When Co₂Ni₃ intermetallic (R3̄m, No. 166) is calculated with r2SCAN, the electronic DOS at the Fermi energy is 0.97 per eV per atom.